Computed values

PBE gives rhombohedral NiCdO3 (R-3, rhombohedral) a volume per atom of 11.3 Å^3/atom.

r2SCAN+rVV10 predicts that HgP4 (P2/m) has a total magnetic moment per atom of 0.00 Bohr magnetons per atom.

isotropic Eliashberg theory in PBEsol predicts that rhombohedral Zr3CaP4 (R-3m, rhombohedral) has an isotropic Migdal–Eliashberg critical temperature of 0.4 K.

r2SCAN with independent particles and r2SCAN's gap, at long wavelengths predicts that RhSbTe (P213) (gap: own, wavelength: 589, thickness: 500) has a zero-frequency IPA refractive index n(0) of 4.81 and a zero-frequency birefringence at the independent-particle level of 0.000.

r2SCAN gives hexagonal Sc3B4S (P-6m2, hexagonal) a ρ(300 K) of 16.8 micro-ohm cm.

r2SCAN+rVV10 predicts that rhombohedral bismuth oxyiodide (R-3m, rhombohedral) has a density of 7.67 g/cm^3 and a cohesive energy (E_coh) of 3.25 eV per atom. Measurements on BiOI (phase not stated) find a density of 7.922 g/cm³ (tetragonal crystals).

PBEsol, harmonic gives Li4TmCuO4 (C2/m) a lowest zone-centre optic phonon wavenumber calculated with PBEsol (negative when imaginary) of 84 cm-1, a PBEsol maximum zone-center phonon frequency without the nonanalytic term of 650 cm-1, a PBEsol frequency of the softest cell-doubling mode (negative values denote imaginary modes) of -15 cm-1, a largest imaginary phonon frequency from PBEsol (shown as negative, 0 if none) of -28 cm-1 and an ω_max (PBEsol phonons) of 725 cm-1.

r2SCAN gives monoclinic NaMoO6P (P2_1/c, monoclinic) (remark: without LO-TO splitting) a maximum zone-center phonon frequency (no LO-TO splitting) of 1188 cm-1.

r2SCAN gives Ba2HfO4 (Pnma) a density of 5.73 g/cm^3, a formation energy ΔE_cp relative to the most competing phases of 167 meV atom⁻¹ and a cohesive energy (E_coh) of 6.37 eV per atom.

HSE06 predicts that delafossite ScAgO2 has a total (electronic + ionic) dielectric constant of 11.4.

r2SCAN gives tetragonal Cs3NbO8 (I-42m, tetragonal) a density of 4.49 g/cm^3, a formation energy ΔE_cp relative to the most competing phases of 76 meV atom⁻¹ and a cohesive energy (E_coh) of 4.14 eV per atom.

r2SCAN, from the optical spectrum gives cubic ZnRu2Zr (Fm-3m, cubic) a ħω_p (Drude) of 4.70 eV.